Simulation summary

When a neutral Ni interstitial in Y2Ir3NiAl4 [P-4m2] (30-atom cell) is calculated with LDA, the mean density of states in a window of roughly ±0.4 eV centred on EF is 0.545 states/eV per atom. We ran PBEsol on neutral V_Cd in tetragonal CdMg2Te4Zn [I-42m] (supercell of 32 atoms) (remark: doubtful: the moment doesn't fit the electron count, so bands are partly filled on this k-mesh) and found that its total spin moment ms of the cell is 1.003 μB and its largest on-site spin moment is 0.144 μB. We ran PBEsol on trigonal Au2BiInSn [P3m1] and found that its mean atomic volume is 27.5 Å3/atom. We ran PBEsol on orthorhombic CdHgTe2(100) surface [Pnma] (11.6 Å thick film) and found that its ionization potential is 5.20 eV. When orthorhombic RhTa5(010) surface [Cmmm] (13.6 Å thick film) is calculated with HSE06, the calculated band gap is 0.00 eV. We ran PBEsol on a slab cut parallel to the (010) plane of AlGa2Mg3 (t_film ≈ 7 Å, surface ∥ parent {001}_tet) and found that its WF is 3.62 eV. When a freestanding sheet of monoclinic magnesium metagermanate [P21/m] (layer count 1) is calculated with r2SCAN+rVV10, the ionization potential is 8.34 eV. We ran LDA on monoclinic Br4Cl2K2Nb [C2/m] (remark: doubtful: it includes the strain energy of another functional's geometry) and found that its formation energy is -1.62 eV per atom. When the (001) surface of MoInO4 [P21/c] (7.3 Å film) is calculated with PET-OMat-S (machine-learned potential), the specific surface energy is 0.67 J/m². We ran PBEsol on neutral V_Ni in hexagonal As2AuBa2Ni [P-6m2] (24-atom supercell, elemental reference states) and found that its E_f is -0.13 eV. When orthorhombic BaNi2Si(100) surface [Pmmn] (8.0 Å thick film) is calculated with HSE06, the WF is 2.72 eV. When rhombohedral Ga4InP5 [R3m] is calculated with HSE06, the calculated lowest direct bandgap is 2.011 eV. We ran HSE06 on rhombohedral Au3Sr(11-20) surface [R-3m] (7.0 Å thick film) and found that its WF is 3.93 eV. When Hf_Y in tetragonal NiRuY2 [P4/mmm] (1 of 16 replaced) is calculated with N12, the mean density of states in a window of roughly ±0.4 eV centred on EF is 0.490 states/eV per atom. When monoclinic As3Cd2PSn2 [C2] is calculated with PBEsol, the mean atomic volume is 27.3 Å3/atom. We ran PET-OMat-S (machine-learned potential) on the (001) surface of MnP-type NiSi [Pnma] (5.5 Å film) and found that its specific surface energy is 1.79 J/m². When CoNiAs [Pnma] is calculated with PBEsol, the formation energy is -0.27 eV per atom. We ran LDA on tetragonal Hg3Se4Zn(100) surface [I-42m] (12.0 Å thick film) (remark: doubtful: it includes the strain energy of another functional's geometry) and found that its specific surface energy is 0.76 J/m². We ran PET-MAD-S 1.6 (machine-learned potential) on tetragonal RuTa4(100) surface [I4/m] (10.8 Å thick film) and found that its specific surface energy is 2.84 J/m². When monoclinic S6Sn5 [C2/m] is calculated with MACE-MPA-0 (machine-learned potential) (remark: without LO-TO splitting), the highest-frequency Γ mode without LO–TO splitting is 246 cm^-1. We ran r2SCAN on Br_P in chalcopyrite-type zinc tin diphosphide (1 of 16 replaced) and found that its unit cell dimension a is 5.693 Å, its unit-cell edge length c is 11.44 Å, its average distance from the dopant site to its 4 nearest neighbors is 2.784 Å and its change in average atomic volume is 2.447 %. We ran optB88-vdW on neutral V_Al (13-fold site) in orthorhombic Al3Co [Cmcm] (supercell of 24 atoms) and found that its mean density of states in a window of roughly ±0.4 eV centred on EF is 0.412 states/eV per atom. When tetragonal CGeSi(100) surface [I-4m2] (10.0 Å thick film) is calculated with r2SCAN, the nearest-neighbor distance averaged over all atoms is 1.979 Å, the slab thickness between the outermost nuclei is 9.621 Å and the smallest interatomic separation is 1.828 Å. We ran MACE-MPA-0 (machine-learned potential) on orthorhombic Ni5Pd2Pt [Cmmm] and found that its mean atomic volume is 12.8 Å3/atom. When Pt_Ir (14-fold site) in tetragonal Al4Ir2NiRu [P4mm] (1 of 8 replaced) is calculated with SevenNet-0 (machine-learned potential), the ΔE_sub is -0.26 eV. When the (010) surface of La3Au2Si4 [C2/m] (8.5 Å film) is calculated with PET-MAD-S 1.6 (machine-learned potential), the specific surface energy is 1.15 J/m². When neutral V_Ag (next to 6 Ag and 6 Cu) in trigonal Ag2AlCu2 [P3m1] (supercell of 40 atoms) is calculated with SCAN+rVV10, the mean density of states in a window of roughly ±0.4 eV centred on EF is 0.273 states/eV per atom. We ran rev-vdW-DF2 on Co2Si [Pnma] and found that its mean density of states in a window of roughly ±0.4 eV centred on EF is 0.982 states/eV per atom, its spin polarization around the Fermi energy is -3.00 % and its largest on-site spin moment is 0.270 μB. We ran HSE06 on Na substituting for Ca in BaCaZnIn [F-43m] (1 in 8) (remark: doubtful) and found that its ΔE_sub is 0.86 eV. When monoclinic Ag4GaMg4Zn7 [C2] (far configuration) is calculated with HSE06 (remark: doubtful: it includes the strain energy of another functional's geometry), the pair association energy (negative favors association) is 0.032 eV. When Tl_In in tetragonal copper indium ditelluride [I-42d] (1 of 10 replaced) is calculated with HSE06, the ΔE_sub is 0.80 eV. When the (110) surface of Rh2NiGe [Fm-3m] (6.2 Å film) is calculated with HSE06 (remark: doubtful: the cells may be in different spin or electronic states, so their differences needn't come from the stated change), the magnetic moment per atom is 0.48 μB/atom.